First-principles data

PBE0-D3(BJ)/SMD//B3LYP-D4 gives aqueous-phase rupture of the Ge–O linkage in Ge(OH)2F-OSiH3, a cluster mimicking the oxide on SiGe, by HF in the presence of H3O⁺ (associative route in 1 M pre-associated etchant with 3 extra explicit solvent waters, an alternative to the lowest-lying route located) (remark: this method missed its lab check) an activation free energy at 25 °C (largest rise from the reactants or any earlier minimum) of 40.1 kJ/mol.
HSE06 (relaxed in HSE06) predicts that a-In-Zn-O (In:Zn = 1:3) containing an H_i defect (average over sites, Fermi energy at the conduction band bottom, with respect to ½H2) (remark: a learned potential made the glass; not checked against measurements) has a formation energy of the defect in the +1 charge state of -0.81 eV.
r2SCAN gives InP (F-43m) (under a constant hydrostatic pressure of 4 GPa, in tension along [111], other stresses relaxed, stress and strain counted from the hydrostatic state) a lateral strain ε_lat parallel to [1-10] at 1% axial extension of -0.3 %, a lateral strain ε_lat parallel to [1-10] at 2.5% axial extension of -0.7 %, a lateral strain ε_lat parallel to [1-10] at 5% axial extension of -1.3 %, a lateral strain ε_lat parallel to [1-10] at 7.5% axial extension of -1.8 %, a lateral strain ε_lat parallel to [1-10] at 10% axial extension of -2.2 % and a lateral strain ε_lat parallel to [1-10] at 12.5% axial extension of -2.6 %.
HSE06 predicts that the titanium platinum silicide TiPtSi (Pnma, No. 62) (relaxed using the r2SCAN functional, b the shortest axis and c the longest) has a ballistic conductance per unit area across the (111) plane of 0.0590 ×10¹⁵ S/m².
HSE06 on r²SCAN geometries gives an O atom (bonded to 3 In and 1 Ga at 2.06 to 2.35 Å) in InGaZnO4 quenched into the amorphous state at 3 K ps⁻¹ (non-defective cell, melt-quench realization 7) (remark: such values missed their lab check; a learned potential made the glass) a ¹⁷O C_Q of 3.01 MHz.
r²SCAN ΔSCF on r²SCAN+rVV10 geometries gives a surface Al atom (bonded to 3 O, and to N of the adsorbate; 0.5 Å above the adsorbate-free surface's top heavy atom) beside the adsorbed product of the step Hf(NEtMe)4 → Hf(NEtMe)3* + NEtMe* on bare α-Al2O3(0001) (coverage 0.73 per nm²) (remark: its lab check passed, but had no case like this; its calibration, in a metal, may not carry over; the product may have lower forms) an Al 2p3/2 core ionization energy (relative to the vacuum level of the surface with no adsorbate, calibrated using one experimental peak) of 77.08 eV.
PBEsol predicts that a F_i center in zinc-blende GeSi (F-43m, No. 216) (ordered alloy, at the energy minimum of the migration path) (remark: not checked against measurements) has a minimum eigenvalue of the elastic dipole tensor P(q = -1), electron chemical potential at the VBM (positive for a defect that expands the host) of 1.4 eV, an intermediate principal value of the force dipole tensor (elastic dipole, positive for dilation of the crystal) in the -1 charge state, E_F at the valence band top of 3.5 eV and a maximum eigenvalue of the elastic dipole tensor P_ij for q = -1 and E_F = E_VBM (positive = expansive) of 3.5 eV.
rev-vdW-DF2 gives the reaction MoI4* + SiCl3* → MoI3* + SiCl3I* on Si-terminated hexagonal MoSi2(10-11) (remark: this method puts whole depositions too far uphill; the surface itself rearranges) a reaction energy for separately adsorbed reactants and products of 0.55 eV.
RPBE on rescaled r²SCAN geometries predicts that a freestanding 0.46-nm-thick (112)-oriented thin film of Al3Ti (titanium trialuminide) (I4/mmm, No. 139) (D022 structure, 2 atomic layers, 300 K, current along [11-1]) (remark: not checked against measurements; functionals differ widely on its moments) has a conductance per unit width in the ballistic limit (Fermi energy shifted by -0.2 eV) of 3.02 G₀/nm, a conductance per unit width in the ballistic limit (Fermi energy shifted by -0.1 eV) of 2.37 G₀/nm, a conductance per unit width in the ballistic limit (Fermi energy shifted by +0.1 eV) of 2.82 G₀/nm and a conductance per unit width in the ballistic limit (Fermi energy shifted by +0.2 eV) of 3.14 G₀/nm.
RPBE//r²SCAN+rVV10 predicts that the reaction 2 N(surface) + 3/2 O2(g) → 3 O(surface) + N2(g) on initially bare β-Si3N4(10-10), after replacing 2 N by 3 O at 3.0 places per nm² (1.32 nm² cell) (remark: not checked against measurements; a rebuilt layer, which a real surface needn't reach; this coverage is unstable against its neighbours, or a lower structure was missed) has an integral reaction energy at this coverage, averaged from zero coverage of -11.22 eV.
r2SCAN gives migration of the Hf interstitial in wurtzite aluminum nitride (path: the lowest for long-range travel within one plane, charge +2) (remark: not checked against measurements) an activation energy for migration of 2.57 eV.
rev-vdW-DF2 predicts that the reaction SiHF3* → SiHF2* + F* on Si/Ti-terminated C54-TiSi2(131) (axes a < b < c) (remark: the barrier may be too low, as DFT didn't follow the whole path) has a stretched F-Si bond length in the TS geometry (bond breaking) of 2.18 Å, a magnitude of the TS imaginary frequency with the slab atoms held fixed of 90 cm⁻¹, a net Bader charge on the adsorbate in the activated complex of -0.90 e and a ZPE(TS) − ZPE(reactant state) of -0.01 eV.